Simulation summary

According to PBEsol + Kubo-Greenwood, germanium atoms randomly occupying ruthenium lattice sites in ruthenium (space group P6₃/mmc, #194) (3.1 defects per 100 lattice sites, static lattice, directionally averaged) has a residual (zero-temperature) resistivity of 23.7 μΩ-cm and a concentration-normalised residual resistivity of the defects of 7.6 μΩ cm per % of sites.
According to LDA + Kubo-Greenwood on PBEsol geometries, chlorine atoms randomly occupying silicon lattice sites in titanium disilicide (space group Fddd, #70) (mean over directions with stationary atoms, defect-to-lattice-site ratio 6.2:100, or 9% of the silicon positions) has a residual (zero-temperature) resistivity of 102 μΩ-cm and a concentration-normalised residual resistivity of the defects of 16 μΩ cm per % of sites.